First-principles data

Task: estimate the HSE06 on r2SCAN+rVV10 geometries result for a 6-layer stack of WSe2 in AbA BcB AbA BcB CaC AbA stacking (sites lettered from the bottom, anions in capitals) (remark: not checked against measurements).
Answer: change in average atomic-site electrostatic potential from layer 1 to layer 2 (numbered from the bottom up) -36.0 mV, change in average atomic-site electrostatic potential from layer 2 to layer 3 (numbered from the bottom up) 44.4 mV, change in average atomic-site electrostatic potential from layer 3 to layer 4 (numbered from the bottom up) -45.4 mV, change in average atomic-site electrostatic potential from layer 4 to layer 5 (numbered from the bottom up) -46.3 mV and change in average atomic-site electrostatic potential from layer 5 to layer 6 (numbered from the bottom up) -52.2 mV

Task: estimate the rev-vdW-DF2 result for a 3-layer stack of α-In2Se3 (fourfold side down) in AbBcA CaAbC BcCaB stacking (stacking sequence read from the bottom up, capital letters denote anions) (remark: not checked against measurements; rough, as the gap is nearly or fully closed).
Answer: change in average atomic-site electrostatic potential from layer 1 to layer 2 (numbered from the bottom up) -643.1 mV and change in average atomic-site electrostatic potential from layer 2 to layer 3 (numbered from the bottom up) -595.0 mV